Calculated properties

Q: What does r²SCAN give for the aluminum tin telluride Al₂SnTe (I4̄2d)?
A: The calculated band gap is 1.39 eV.

Q: What does r²SCAN give for the osmium zinc gallium germanide OsZnGaGe (P4₂nm)?
A: The bulk modulus B is 139 GPa.

Q: What does r2SCAN+rVV10 give for a (101̄2) slab of thallium barium silver telluride TlBa₆Ag₃Te₁₄ (P6₃/mcm)?
A: The E_surf is 0.50 J m⁻².

Q: What does r2SCAN+U give for GeW₆O₁₄ (P3)?
A: The net magnetic moment μ is 0.00 μ_B/atom.

Q: What does r²SCAN give for ULi₄O₃NF (Cm)?
A: The net magnetic moment μ is 0.00 μ_B/atom.

Task: estimate the r²SCAN result for PtRh₃Zr₃YSb₄ (R3m).
Answer: crystal density 8.70 g/cm³, formation energy with respect to competing phases 21 meV atom⁻¹ and E_coh per atom 5.62 eV atom⁻¹

Task: estimate the r²SCAN result for Sc2Ti3N4 (Immm).
Answer: calculated band gap 0.00 eV

Q: What does r2SCAN+rVV10 give for MgHf3S6 (C2/m)?
A: The formation energy from the elements is -1.73 eV atom⁻¹.

Q: What does r²SCAN give for intermetallic ZrRhIn (P6̄2m)?
A: The calculated band gap is 0.00 eV.

Q: What does r²SCAN give for the lanthanum cobalt germanide LaCoGe (P4/nmm)?
A: The modulus of rigidity (G) is 35 GPa and the modulus of elasticity in tension is 87 GPa.

Q: What does r²SCAN give for strontium zinc oxide (SrZnO₂) (I4̄m2)?
A: The modulus of rigidity (G) is 49 GPa and the modulus of elasticity in tension is 129 GPa.

Task: estimate the r2SCAN+U result for the sodium silver cobalt oxide NaAgCo₂O₄ (P3̄m1).
Answer: net magnetic moment μ 0.00 μ_B/atom